* cubic MgCd2TeO6 (Fm-3m): SevenNet-l3i5 (machine-learned potential) lowest optical phonon at the zone centre (negative if imaginary) -276.7 cm⁻¹
* rhombohedral AgLiBi2O6 (R3): MACE-MPA-0 (machine-learned potential) lowest optical phonon at the zone centre (negative if imaginary) 61.58 cm⁻¹
* CuAu-ordered In0.5Ga0.5Sb (P-4m2), (001) biaxial strain, ε = -1%: CHGNet 0.3.0 (machine-learned potential) lowest optical phonon at the zone centre (negative if imaginary) 31.76 cm⁻¹
* tetragonal KMgAs (P4/nmm): AM05 lowest optical phonon at the zone centre (negative if imaginary) 100.0 cm⁻¹
* tetragonal ordered Hg0.5Zn0.5Al3 (P4/mmm): DFT (PBEsol) lowest optical phonon at the zone centre (negative if imaginary) 39.28 cm⁻¹
* SrAgSeH (P4/nmm): DFT (PBE) lowest optical phonon at the zone centre (negative if imaginary) 43.55 cm⁻¹
* orthorhombic SrSnZr2O6 (Pmm2): MACE-MPA-0 (machine-learned potential) lowest optical phonon at the zone centre (negative if imaginary) 54.62 cm⁻¹
* cubic Ti3SiC4 (P-43m): PET-OMat-S (machine-learned potential) lowest optical phonon at the zone centre (negative if imaginary) 210.8 cm⁻¹